[DFT-HSE06] CoAgCu2 (R3m, rhombohedral), (11-20) face, film 6.5 angstroms in thickness: theoretical energy band gap = 0.00 eV
[r2SCAN+SOC] Pd7CuP2 (I4/mmm, tetragonal), (1 0 0) face, film 3.9 angstroms in thickness: theoretical energy band gap = 0.00 eV
[DFT-r2SCAN] NiCu (C2/m, monoclinic), (0 0 1) face, film 7.7 angstroms in thickness: theoretical energy band gap = 0.00 eV
[DFT-HSE06] Au2Ag12In5 (C2/m, monoclinic), (1 0 0) face, film 13.1 angstroms in thickness: theoretical energy band gap = 0.00 eV
[DD-RSH-CAM] Rb2Hg4ScAlTe8 (P222): theoretical energy band gap = 2.21 eV
[HSE12s] Zr4CoGa (P4/mcc, tetragonal), (1 0 1) face, film 8.3 angstroms in thickness: theoretical energy band gap = 0.00 eV
[DFT-r2SCAN] TiCu3AgAl (Amm2, orthorhombic): theoretical energy band gap = 0.00 eV
[DFT-HSE06] perovskite zinc metagermanate (Pnma, orthorhombic), (0 0 1) face, film 7.5 angstroms in thickness: theoretical energy band gap = 3.17 eV
[DFT-PBEsol] SnSi3C2Ge2 (P3m1), (11-20) surface, 7.2 Å film: theoretical energy band gap = 0.29 eV
[HSE12s] Ti3W (Cmcm, orthorhombic): theoretical energy band gap = 0.00 eV
[DFT-HSE06] Ag7Cu2 (P-3m1, trigonal), (10-11) face, film 9.7 angstroms in thickness: theoretical energy band gap = 0.00 eV
[HSEsol] UWN4 (P4/mmm, tetragonal): theoretical energy band gap = 0.00 eV
[HISS] NbW2Ta (Immm, orthorhombic): theoretical energy band gap = 0.00 eV
[DFT-HSE06] Ti5TaIn4 (P4/mmm, tetragonal): theoretical energy band gap = 0.00 eV
[DFT-HSE06] YbHg3 (P63/mmc, hexagonal), (10-10) face, film 11.2 angstroms in thickness (remark: 4f levels left out): theoretical energy band gap = 0.00 eV
[HISS] YScAg4 (Cmmm, orthorhombic), (1 0 0) face, film 5.1 angstroms in thickness: theoretical energy band gap = 0.00 eV
[DFT-HSE06] Hf4PdCu (P4/mmm, tetragonal), (1 1 0) face, film 9.0 angstroms in thickness: theoretical energy band gap = 0.00 eV
[HSE06+D3] alpha-zirconium diiodide, free-standing 2D crystal, 1-layer-thick film: theoretical energy band gap = 0.84 eV; vs lab value: bulk ZrI2 (α (β-MoTe2 type), P21/m): band gap = 0.1 eV (approximate, electrical)
[PBEsol+DMFT] Ni2BiSbAsP (P21): theoretical energy band gap = 0.00 eV
[HISS] SnGeSeTe (Cc, monoclinic), (0 1 0) face, film 12.6 angstroms in thickness: theoretical energy band gap = 0.96 eV
[DFT-r2SCAN] Ca2Au2AsSb (P3m1, trigonal): theoretical energy band gap = 0.00 eV
[HSE06+D3(BJ)] Hf3Se2 (I4/mmm): theoretical energy band gap = 0.00 eV
[DFT-HSE06] LaPdGe2, thin (001)-oriented layer, t ≈ 9 Å, outermost La atoms replaced with Lu: theoretical energy band gap = 0.00 eV
[DFT-HSE06] Cd2HgS3 (Cmc21, orthorhombic), (0 1 0) face, film 10.8 angstroms in thickness: theoretical energy band gap = 2.07 eV